First-principles data

Q: What does r²SCAN give for crystalline Al₃Mo in contact with a-HfO₂, with 4.5 interfacial O atoms per nm² (remark: a learned potential made the glass; this method failed its lab check)?
A: The gate electrode EWF is 3.775 eV.

Q: What does r²SCAN give for La₃In on F-terminated diamond (100)?
A: The interface energy is -3.70 J/m².